compound & system & functional & remark & reacting Si···C separation at the transition state [Å] & reacting Ru···O separation at the transition state [Å] & reacting Si···O separation at the transition state [Å] & shortest of the 5 reacting Ru–C distances at the transition state [Å] & longest reacting Ru–C distance at the TS (of 5) [Å] \\
\hline
amorphous SiO2 with 4.1 OH per nm² & reaction O-[C3H9Si]* + RuCp2 → O-Ru(C5H5)* + [C3H9Si]C5H5 (RuCp2 = bis(cyclopentadienyl)ruthenium) at a full inhibitor layer of (dimethylamino)trimethylsilane (bound by SiMe3(NMe2) + H* → SiC3H9* + C2H7N; 2.8 per nm²), 1.45 nm² cell & r²SCAN+rVV10 & one patch of a glass that a learned potential made; the slab has a lower form & 2.37 & 2.28 & 1.92 & 2.29 & 3.56 \\